With PET-OMat-S (machine-learned potential), we obtain for orthorhombic NbW5Mo6 (Immm, orthorhombic) a lowest optical phonon frequency at Γ (imaginary shown as negative) of 115.3 cm⁻¹. Calculations on orthorhombic CdZn4S2Se3 (Imm2, orthorhombic) (-3% biaxial strain in the (100) plane) with PBEsol+D3(BJ) yield an electron effective mass m* of 0.13 m_0. With LDA, we obtain for rhombohedral Co2AgSi4 (R-3m, rhombohedral) a DOS within ~0.2 eV of EF of 0.379 states/eV per atom. With r²SCAN+D3(BJ), we obtain for triclinic C16H16N2S4 (P-1, triclinic) an atomic volume of 10.6 A^3/atom. With PET-MAD-S 1.6 (machine-learned potential), we obtain for cubic NaVN2 (Fd-3m, cubic) an atomic volume of 17.1 A^3/atom. With r²SCAN, we obtain for Ta3Cr2Mo4 (P-3m1) (+0.75% uniaxial strain along [1-100]) an atomic volume of 15.5 A^3/atom. Calculations on monoclinic In5Ga3As8 (C2/m, monoclinic) with SevenNet-0 (machine-learned potential) (remark: without LO-TO splitting) yield an ω_max(Γ) of 145 cm⁻¹. Calculations on tetragonal HfZrAg (I4mm, tetragonal) with RPA@r²SCAN yield an energy per atom referenced to the P4/mmm atomic arrangement of -1.565 meV atom⁻¹.